Computed values

Within a collision-limit estimate on ωB97M(2)//PBE0-D3(BJ), the gas-phase reaction RhCl(CO)2 → Rh(CO)2 + Cl (remark: not checked against measurements) is found to have a log₁₀ of the upper-bound high-pressure-limit rate coefficient in s⁻¹ at 200 °C of -23.9, a log₁₀ of the upper-bound high-pressure-limit rate coefficient in s⁻¹ at 300 °C of -16.8 and a log₁₀ of the upper-bound high-pressure-limit rate coefficient in s⁻¹ at 400 °C of -11.7.
Cr3Si-type Mo₃Si (cell and coordinates from the r²SCAN meta-GGA) was studied in LAK, where its ρ₀λ product (constant mean free path approximation) equals 9.52 ×10⁻¹⁶ Ω m².
Within HSE06 on r²SCAN geometries, an In atom (bonded to 6 O; 2.81 Å from the defect) at an O vacancy holding two H (charge +2; as one H on metal and a hydroxyl; the missing O was bonded to 3 In and 1 Zn; nearest metals In at 2.1 Å, In at 2.1 Å, In at 2.6 Å, Zn at 2.7 Å and Ga at 3.2 Å) in a-InGaZnO₄ (cooling rate 3 K/ps) (remark: such values missed their lab check, which had only other elements; a learned potential made the glass) is found to have a ¹¹⁵In quadrupolar coupling constant C_Q of 174 MHz.
Within PBEsol ΔSCF on r²SCAN+rVV10 geometries, an N atom (in a molecule with no bond to the surface; bonded to N and C) of intact adsorbed benzotriazole on a-SiO₂ with CH₃ bonded to surface Si at 4.1 groups/nm² (adsorbed at a surface density of 0.69 × 10¹⁴ per cm²) (remark: its lab check passed, but had no case like this; one small patch, and a learned potential made the glass) is found to have an EB(N 1s) (adsorbate-free surface E_vac = 0, calibrated to one experimental line) of 403.95 eV.
Within optB88-vdW//r²SCAN+rVV10, the reaction [C4H7O]* + Mo(PhEt)2 → [C4H7O]Mo(PhEt)* + PhEt (Mo(PhEt)2 = bis(ethylbenzene)molybdenum) at a full inhibitor layer of butanal (bound by butanal → C4H7O* + ½ H2; 5.6 per nm²) on TiN(100) (clean surface) (cell footprint 1.78 nm²) (remark: not checked against measurements; its electronic state is in doubt) is found to have a ΔEr for forming the adsorbed products from the non-interacting reactants of 2.09 eV.
the displacement of 2 H₂O from [Ru(H₂O)₆]²⁺(aq) by C₅H₇O₂⁻(aq) to form [Ru(C₅H₇O₂)(H₂O)₄]⁺(aq) (ligand, in any protonation state: acetylacetonate) was studied in ωB97M-V/SMD//B3LYP-D4 with no outer waters (remark: this method missed its lab check; the method's mean absolute error on like measurements is 8.1 log units; a structure keeps a stray imaginary mode), where its log10 K_assoc at T = 25 °C equals 18.4 and its standard Gibbs free energy of reaction at 25 °C equals -105.0 kJ mol⁻¹.
An O atom (bonded to 1 Ga and 3 Zn; to 2 Ga and 2 Zn without the defect; 1.98 Å from the defect) at interstitial H (charge +1; as a hydroxyl; nearest metals Zn at 2.3 Å, Zn at 2.4 Å, Ga at 2.5 Å, In at 2.9 Å and In at 2.9 Å) in non-crystalline In–Ga–Zn oxide with [In]:[Ga]:[Zn] = 2:1:3 was studied in LAK on r²SCAN geometries (remark: such values missed their lab check; a learned potential made the glass), where its ¹⁷O quadrupolar coupling constant C_Q equals -4.18 MHz.
Within HSE06 on r²SCAN geometries, a Zn atom (bonded to 3 O; 3.81 Å from the defect) at an O vacancy (charge 0; the missing O was bonded to 1 In, 1 Ga and 1 Zn; nearest metals Ga at 1.4 Å, In at 1.8 Å, Zn at 2.5 Å, In at 3.5 Å and In at 3.5 Å) in non-crystalline In–Ga–Zn oxide with [In]:[Ga]:[Zn] = 1:1:4 (remark: such values missed their lab check; a learned potential made the glass) is found to have a ⁶⁷Zn NQCC (C_Q) of 54.3 MHz.
Within scalar-relativistic PBE0, an isolated neutral Be–V atom pair (collision treated classically, repulsive wall only, lowest state found, as a function of relative translational energy) (remark: not checked against measurements) is found to have a MTCS at 100 eV of 1.72 Å², a MTCS at 300 eV of 0.896 Å², a MTCS at 1000 eV of 0.362 Å² and a MTCS at 3000 eV of 0.138 Å².
an O vacancy in amorphous In-Ga-Zn oxide (In:Ga:Zn = 4:2:3) (168-atom sample no. 2) was studied in HISS + transition-state theory with r²SCAN prefactors (remark: a learned potential made the glass; not checked against measurements), where its log₁₀ D_eff (cm² s⁻¹) at 100 °C, accounting for trapping in charge state 0, with the Fermi level at the conduction-band minimum equals -24.1, its log₁₀ D_eff (cm² s⁻¹) at 200 °C, accounting for trapping in charge state 0, with the Fermi level at the conduction-band minimum equals -19.2, its log₁₀ D_eff (cm² s⁻¹) at 300 °C, accounting for trapping in charge state 0, with the Fermi level at the conduction-band minimum equals -16.0 and its log₁₀ D_eff (cm² s⁻¹) at 400 °C, accounting for trapping in charge state 0, with the Fermi level at the conduction-band minimum equals -13.7.
Within r²SCAN-D4/SMD//B3LYP-D4 with 12 explicit outer waters, the displacement of 2 H₂O from aqueous [Al(H₂O)₆]³⁺ by one C₇H₄O₃²⁻ ion to form [Al(C₇H₄O₃)(H₂O)₄]⁺ (ligand, in any protonation state: salicylate) (remark: the same calculation in ωB97M-V/SMD missed its lab check; the method's mean absolute error on like measurements is 1.9 log units) is found to have a log10 K_assoc at T = 25 °C of 15.6.
BaPd5 (space group P6/mmm) (r2SCAN structure) was studied in DFT-PBEsol, where its ballistic conductance per unit area across the (0001) plane equals 0.785 ×10¹⁵ S/m², its ballistic conductance per unit area across the (101̄0) plane equals 0.550 ×10¹⁵ S/m², its ballistic conductance per unit area across the (112̄0) plane equals 0.554 ×10¹⁵ S/m² and its ballistic conductance per unit area across the (101̄1) plane equals 0.753 ×10¹⁵ S/m².